| formula | space group | theory | result |
|---|---|---|---|
| Na₂CuAs | No. 63 | Boltzmann equation in PBEsol | directionally averaged phonon thermal conductivity at 300 K calculated with PBEsol 1.94 W/m·K |
| SrCd6Bi | P4/mmm | GGA-PBE | density ρ 7.77 g/cm³; E_hull (compound itself excluded from the hull) 66 meV atom⁻¹; cohesive energy 1.25 eV/atom; DOS at E_F 0.40 per eV per atom |
| Sc2CrO6 | C222 | r2SCAN meta-GGA | density ρ 2.78 g/cm³; cohesive energy 5.99 eV/atom |
| Th₂N₂Te | No. 139 | r2SCAN+rVV10 | calculated VBM–CBM gap 1.98 eV |